Calculated properties

formula & space group & functional & resistivity times mean free path, ρλ (along c) [10⁻¹⁶ Ω m²] \\
\hline
ScZr3Ga2 & P-4m2 & DFT (PBEsol) & 23.85 \\